an O vacancy with added F near the interface of SiO2 on Si(001) (model 3), 0.3 Å into the Si from interface 1 by HSE06 (remark: one site in one model; not checked against measurements) -> E_bind (EF at Si VBM, relative to interstitial F at 8.1 Å depth in Si, positive = bound) 1.86 eV, binding energy Eb vs. F_i located 8.1 Å into the Si (EF at mid-gap of Si, positive = bound) 1.86 eV, binding energy EB in the n-type limit (EF at the Si CBM, reference: F interstitial 8.1 Å into the Si, positive means bound) 1.75 eV